At the r2SCAN level, the TiN/In2AsP(110) interface shows an energy per unit interface area of 1.73 J m-2. According to r2SCAN, the NiSi/Si(001) interface, with Al segregated at the interface has an energy per unit interface area of 1.26 J m-2. According to r2SCAN, the Ti/In2AsP(110) interface has an energy per unit interface area of -1.66 J m-2. According to r2SCAN, the Sm/CdZnTe2(001) interface has an energy per unit interface area of -2.54 J m-2.